Computed values

Crystal  Space group  System  Theory  Result
WZ InP(10-10) slab  -  slab thickness = 3.6 Å  LDA  mean distance to the nearest neighbour 2.457 Å; distance between the film's outermost nuclei 1.800 Å; shortest distance between two atoms 2.457 Å
orthorhombic MnS  Cmc21  neutral manganese self-interstitial (Mn_i), cell size N_atoms = 32  PBE  net spin moment of the cell 3 μB; largest spin moment on one atom 3.867 μB
orthorhombic BrCN3Y2  Cmmm  -  PBE  lattice constant a 9.271 Å; lattice constant b 13.17 Å; lattice constant c 3.747 Å
baddeleyite-type NOTa(0 1 0) slab  -  slab thickness = 7.6 Å  HSE06@PBE  ionization potential 4.07 eV
rhombohedral CaINiP  R3m  2D sheet, 3L  LDA  calculated band gap 0.00 eV
Fe2CoNi  P4/mmm  -  LDA  density of states within about 0.4 eV of the Fermi level 1.177 states/eV per atom; spin polarisation near the Fermi level -70.60 %; largest spin moment on one atom 2.755 μB
cubic Al4AsP3  P-43m  -  PBEsol  Vickers hardness (empirical estimate) 6.694 GPa; longitudinal speed of sound in a polycrystal 7.228 km/s; transverse speed of sound in a polycrystal 4.034 km/s; elastic Debye temperature 484.6 K
WN  P63/mmc  neutral W vacancy (site 1 of 2), 32-atom cell  r²SCAN  density of states within about 0.4 eV of the Fermi level 0.303 states/eV per atom